DFT results

compound & symmetry & functional & formation energy [eV per atom] \\
\hline
Sr8ScAl3Ru4O24 & Pm-3m, cubic & r²SCAN+U & -2.64 \\
Sc2Sn3N4 & R-3m, rhombohedral & r²SCAN+rVV10 & -0.86 \\
BaIn2Te2Se2 & Cccm & r²SCAN+rVV10 & -1.09 \\
ScVO4 & P21212 & r²SCAN & -2.98 \\
Ge2TaSe4 & P3m1, trigonal & r²SCAN+rVV10 & -0.52 \\
Y2GeTe4 & Cm, monoclinic & r²SCAN+rVV10 & -1.20 \\
Cu5O4F & P1, triclinic & r²SCAN & -0.86 \\
HfBe2B10 & Cmce, orthorhombic & r²SCAN & 0.02 \\
TiSn2 & I4/mmm, tetragonal & r²SCAN & 0.02 \\
AuSiNS & P2_1, monoclinic & r²SCAN+rVV10 & -0.58 \\
MgCoC & P4/nmm & r²SCAN & 0.28 \\
Cr8B & P-4m2, tetragonal & r²SCAN & -0.09 \\